BEEF-vdW gives the (10-10) hexagonal CoO surface [P63mc, hexagonal] (14.9-Å-thick slab) (remark: not the ground state; doubtful: it includes the strain energy of another functional's geometry) a surface energy of -0.35 J/m2.

r2SCAN meta-GGA predicts that the (10-10) hexagonal Na3P surface (4.3-Å-thick slab) has an electron affinity of 2.00 eV.